Simulation summary

[r2SCAN] BeHgS₂ (space group Pna2₁): 11 component of the elastic stiffness tensor in Voigt notation = 115 GPa, 12 component of the elastic stiffness tensor in Voigt notation = 56.0 GPa, 13 component of the elastic stiffness tensor in Voigt notation = 41.9 GPa, 22 component of the elastic stiffness tensor in Voigt notation = 127 GPa, 23 component of the elastic stiffness tensor in Voigt notation = 49.4 GPa, 33 component of the elastic stiffness tensor in Voigt notation = 152 GPa
[HSE06 with spin–orbit coupling] caesium hexachlorogermanate (Cs₂GeCl₆) (space group Fm3̄m), electron transport: Seebeck coefficient (1e+18 cm⁻³ doping, 900 K) = -572 uV/K, Seebeck coefficient (1e+19 cm⁻³ doping, 900 K) = -375 uV/K, Seebeck coefficient (1e+20 cm⁻³ doping, 900 K) = -188 uV/K, Seebeck coefficient (1e+21 cm⁻³ doping, 900 K) = -52 uV/K
[r2SCAN+rVV10] LaRbSe₂ (space group R3̄m): vibrational free energy at 50 K = 19 meV/atom, vibrational free energy at 100 K = 12 meV/atom, vibrational free energy at 200 K = -16 meV/atom, vibrational free energy at 298 K = -56 meV/atom, vibrational free energy at 600 K = -223 meV/atom, vibrational free energy at 1000 K = -504 meV/atom
[r2SCAN] BaCaAl4O8 (space group Imm2): formation enthalpy = -3.3 eV atom⁻¹
[r2SCAN] Zr3Ta2C5 (space group R-3m) (remark: without LO-TO splitting): maximum zone-center phonon frequency (no LO-TO splitting) = 671 1/cm
[r2SCAN] yttrium polyphosphate (YP₃O₉) (space group Cc) (remark: signs depend on the cell's orientation): piezoelectric coefficient d31 = -0.6 pC/N, piezoelectric coefficient d32 = 1.8 pC/N, piezoelectric coefficient d33 = -1.9 pC/N, piezoelectric coefficient d35 = -3.2 pC/N
[r2SCAN with spin–orbit coupling] zinc monoarsenide (ZnAs) (space group Pbca), electron transport (remark: The undoped crystal's own electrons and holes change the coefficient by 10 μV/K or more up to 10¹⁸ per cm³ at 600 K and up to 10¹⁹ at 900 K, and the second set's often at heavier doping and lower temperature too. Those values hang on the gap, and on giving electrons and holes the same relaxation time. r2SCAN usually makes a gap too narrow. HSE06 gives these bands a gap of 0.90 eV): maximum PF/τ at 300 K = 14 ×10¹⁰ W/(m K² s), maximum PF/τ at 600 K = 38 ×10¹⁰ W/(m K² s), maximum PF/τ at 900 K = 68 ×10¹⁰ W/(m K² s)
[r2SCAN] Ca2RhAgN (space group P4/mmm): resistivity temperature coefficient α at 300 K = 0.39 % per K, electrical resistivity at 77 K = 1.3 μΩ-cm, 8 nm wire resistivity at 300 K along the best of three axes = 6.5 μΩ-cm, current-weighted carrier mean free path ℓ (300 K) = 18 nm, Drude relaxation time at 300 K = 27 fs, electronic contribution to the thermal conductivity at 300 K (Wiedemann–Franz law) = 88 W/(m·K)